formula; system; functional; remark; 0 K thermochemical limit for the reaction [eV]
gas-phase dissociative electron attachment e⁻ + NHSiMe3 → (CH3)2SiNH⁻ + CH3; parent molecule: trimethylsilylaminyl radical; r2SCAN-D4//ωB97X-D3(BJ); not checked against measurements; 1.55
gas-phase ion-pair formation e⁻ + MoCp(allyl)(CO) → Mo(allyl)(CO)⁺ + Cp⁻ + e⁻; -; r2SCAN-D4//ωB97X-D3(BJ); "not checked against measurements; a ground state's spin is unsure"; 9.27
appearance of H⁺ from gaseous TeH(CF₃) under electron impact (co-products: Te(CF₃) + 2 e⁻); -; CCSD(T)//ωB97X-D3(BJ); not checked against measurements; 16.34
gas-phase dissociative ionization e⁻ + SiMe3(NHMe) → SiMe2(NHMe)⁺ + CH3 + 2 e⁻; -; r2SCAN-D4//ωB97X-D3(BJ); not checked against measurements; 9.16